Calculations on an O atom (bonded to 2 In and 1 Zn; 3.04 Å from the defect) at interstitial H (charge -1; as H on metal; nearest metals Zn at 1.6 Å, In at 2.5 Å, Zn at 2.7 Å, Zn at 3.0 Å and In at 3.1 Å) in low-density non-crystalline InGaZnO₄ (mass density 4.75 g/cm³) with DFT-r2SCAN (remark: not checked against measurements; a learned potential made the glass; usually not the lowest form at this charge; includes a lasting rearrangement of the glass; without the cell's charged background, about 0.2 eV higher per unit of positive charge; with the core hole its sign may differ) yield an initial-state O 1s binding-energy shift (relative to its element's mean in the defect-free film) of 0.08 eV and an initial-state O 1s binding-energy shift (relative to the same atom without the defect) of 0.02 eV.